Simulation summary

HSE06+D3 predicts that a sheet of Hf2TiS4Se2 (C2/m) (2 layers) has a mean distance to the nearest neighbour of 2.501 Å, a height between the outermost atoms of 9.274 Å and a mean spacing of the layers of 6.158 Å.
DFT (r2SCAN) gives a (100)-oriented surface of SrRuIrGa2 (No. 119) (12.7 Å slab) a mean distance to the nearest neighbour of 2.604 Å, a distance between the film's outermost nuclei of 11.29 Å and a shortest distance between two atoms of 2.421 Å.
DFT (r2SCAN) predicts that a (001)-oriented surface of CaRhSn2 (No. 63) (3.7 Å slab) has a mean distance to the nearest neighbour of 2.713 Å, a distance between the film's outermost nuclei of 2.983 Å and a shortest distance between two atoms of 2.666 Å.
DFT (r2SCAN) gives a (010)-oriented surface of TiMo3 (No. 71) (6.6 Å slab) a mean distance to the nearest neighbour of 2.655 Å, a distance between the film's outermost nuclei of 4.448 Å and a shortest distance between two atoms of 2.636 Å.
DFT (PBEsol) gives a (110) film of PdCuZnAl (about 11 Å thick, with gallium in place of the outermost aluminum) a mean distance to the nearest neighbour of 2.537 Å, a height between the outermost atoms of 8.666 Å and a distance from a replaced site to the nearest atom of the rest of the film of 2.550 Å.
DFT (r2SCAN) predicts that the (001) surface of Cs4CaF5 (I4/m) (9.0 Å film) has a mean distance to the nearest neighbour of 2.501 Å, a distance between the film's outermost nuclei of 7.318 Å and a shortest distance between two atoms of 2.205 Å.
DFT (PBEsol) gives a (100)-oriented surface of USbS (No. 129) (6.0 Å slab) a mean distance to the nearest neighbour of 2.756 Å, a distance between the film's outermost nuclei of 4.473 Å and a shortest distance between two atoms of 2.605 Å.
DFT (r2SCAN) predicts that the (100) surface of Hf4Se (I-42d) (4.1 Å film) has a mean distance to the nearest neighbour of 2.688 Å, a distance between the film's outermost nuclei of 2.916 Å and a shortest distance between two atoms of 2.659 Å.
DFT (PBEsol) gives the (0001) surface of Fe3Si (P63/mmc) (4.1 Å film) a mean distance to the nearest neighbour of 2.404 Å, a distance between the film's outermost nuclei of 2.310 Å and a shortest distance between two atoms of 2.385 Å.
DFT (r2SCAN) gives the (110) surface of TaCu2Zn3 (P4/mmm) (4.0 Å film) a mean distance to the nearest neighbour of 2.522 Å, a distance between the film's outermost nuclei of 2.220 Å and a shortest distance between two atoms of 2.468 Å.
hybrid DFT (HSE06) gives a (10-11)-oriented surface of BaBi2O6 (No. 162) (7.4 Å slab) a mean distance to the nearest neighbour of 2.107 Å, a distance between the film's outermost nuclei of 5.801 Å and a shortest distance between two atoms of 1.954 Å.
DFT (PBEsol) predicts that a (100)-oriented surface of iron monoboride (No. 63) (8.5 Å slab) has a mean distance to the nearest neighbour of 1.935 Å, a distance between the film's outermost nuclei of 6.985 Å and a shortest distance between two atoms of 1.759 Å.
DFT (r2SCAN) gives a (110)-oriented surface of Ag2CuAl (No. 99) (6.4 Å slab) a mean distance to the nearest neighbour of 2.572 Å, a distance between the film's outermost nuclei of 4.320 Å and a shortest distance between two atoms of 2.431 Å.
DFT (PBEsol) gives a (010)-oriented surface of HfTa5Mn6 (No. 65) (6.5 Å slab) a mean distance to the nearest neighbour of 2.593 Å, a distance between the film's outermost nuclei of 4.362 Å and a shortest distance between two atoms of 2.553 Å.
DFT (r2SCAN) predicts that a (10-10)-oriented surface of Mg3PdAl3Ge2 (No. 189) (11.7 Å slab) has a mean distance to the nearest neighbour of 2.613 Å, a distance between the film's outermost nuclei of 10.26 Å and a shortest distance between two atoms of 2.518 Å.
DFT (PBEsol) gives a (110)-oriented surface of germanium ditelluride (No. 122) (12.3 Å slab) a mean distance to the nearest neighbour of 2.679 Å, a distance between the film's outermost nuclei of 10.45 Å and a shortest distance between two atoms of 2.605 Å.
r2SCAN+D3(BJ) gives a sheet of WSSe (No. 6) (4-layer slab) a mean distance to the nearest neighbour of 2.443 Å, a height between the outermost atoms of 22.61 Å and a mean spacing of the layers of 6.415 Å.
DFT (r2SCAN) predicts that a (101)-oriented surface of Ta5Nb4Ru (No. 123) (9.5 Å slab) has a mean distance to the nearest neighbour of 2.718 Å, a distance between the film's outermost nuclei of 8.692 Å and a shortest distance between two atoms of 2.490 Å.
DFT (r2SCAN) predicts that the (100) surface of CaRh2GeP (I4mm) (4.0 Å film) has a mean distance to the nearest neighbour of 2.422 Å, a distance between the film's outermost nuclei of 2.885 Å and a shortest distance between two atoms of 2.249 Å.
DFT (PBEsol) gives a (10-10)-oriented surface of potassium hexafluorouranate(IV) (No. 189) (5.7 Å slab) a mean distance to the nearest neighbour of 2.343 Å, a distance between the film's outermost nuclei of 3.617 Å and a shortest distance between two atoms of 2.236 Å.
DFT (r2SCAN) predicts that a (10-10)-oriented surface of CoNi2Zn (No. 166) (5.8 Å slab) has a mean distance to the nearest neighbour of 2.410 Å, a distance between the film's outermost nuclei of 5.279 Å and a shortest distance between two atoms of 2.359 Å.
DFT (r2SCAN) gives a (10-10)-oriented surface of SnGe3 (No. 148) (9.0 Å slab) a mean distance to the nearest neighbour of 2.544 Å, a distance between the film's outermost nuclei of 7.877 Å and a shortest distance between two atoms of 2.478 Å.
DFT (PBEsol) gives a (10-10) film of Y3Pt2AuZn3 (about 13 Å thick, with lanthanum in place of the outermost yttrium) a mean distance to the nearest neighbour of 2.731 Å, a height between the outermost atoms of 11.51 Å and a distance from a replaced site to the nearest atom of the rest of the film of 2.855 Å.
DFT (r2SCAN) predicts that the (11-20) surface of AlB2-type BaGa2 (P6/mmm) (8.7 Å film) has a mean distance to the nearest neighbour of 2.842 Å, a distance between the film's outermost nuclei of 7.029 Å and a shortest distance between two atoms of 2.454 Å.
hybrid DFT (HSE06) gives the (11-20) surface of Cs2PdTeO6 (P-3m1) (6.4 Å film) a mean distance to the nearest neighbour of 2.144 Å, a distance between the film's outermost nuclei of 5.074 Å and a shortest distance between two atoms of 1.917 Å.
DFT (r2SCAN) predicts that a (11-20)-oriented surface of Ag4CuIn (No. 156) (5.9 Å slab) has a mean distance to the nearest neighbour of 2.682 Å, a distance between the film's outermost nuclei of 5.422 Å and a shortest distance between two atoms of 2.459 Å.
DFT (r2SCAN) predicts that a (010)-oriented surface of V2CuGa (No. 11) (9.4 Å slab) has a mean distance to the nearest neighbour of 2.481 Å, a distance between the film's outermost nuclei of 7.948 Å and a shortest distance between two atoms of 2.425 Å.
DFT (r2SCAN) gives a (110)-oriented surface of Sc2ZnAl (No. 123) (4.7 Å slab) a mean distance to the nearest neighbour of 2.870 Å, a distance between the film's outermost nuclei of 2.828 Å and a shortest distance between two atoms of 2.859 Å.
DFT (r2SCAN) gives a (100)-oriented surface of SrMg2Ag4 (No. 139) (7.2 Å slab) a mean distance to the nearest neighbour of 2.837 Å, a distance between the film's outermost nuclei of 6.075 Å and a shortest distance between two atoms of 2.751 Å.
DFT (PBEsol) predicts that a (10-11) film of AuAg4 (approximately 10 Å thick, {733} in cubic notation, with indium replacing the outermost silver) has a mean distance to the nearest neighbour of 2.815 Å, a height between the outermost atoms of 9.554 Å and a distance from a replaced site to the nearest atom of the rest of the film of 2.864 Å.
DFT (r2SCAN) predicts that a (010)-oriented surface of LiLa2ReO6 (No. 14) (8.5 Å slab) has a mean distance to the nearest neighbour of 1.998 Å, a distance between the film's outermost nuclei of 7.846 Å and a shortest distance between two atoms of 1.772 Å.
DFT (PBEsol) predicts that a (010)-oriented surface of Co2PtNi4 (No. 44) (7.0 Å slab) has a mean distance to the nearest neighbour of 2.406 Å, a distance between the film's outermost nuclei of 5.352 Å and a shortest distance between two atoms of 2.335 Å.